Crystal & Space group & Case & Functional & Remark & Rigid ΔW$_{sep}$ per Cr atom (doped minus pure crystal) [eV] & σ$_{max}$ of the rigid traction–separation curve (estimated at the r²SCAN peak position) [GPa] & Relative change in cohesive strength vs. the pure crystal (estimated at the r2SCAN peak-stress separation) [%] \\
\hline
cubic Cu & Fm$\bar{3}$m, no. 225 & (100) cleavage through a layer of substitutional Cr on Cu sites, 3.92 Cr per nm² or 1 per 4 primitive cells of the plane, neutral cell, cut between atomic planes 1.79 Å apart & RPBE on rescaled r²SCAN geometries & not checked against measurements & 0.15 & 18.4 & 0.8 \\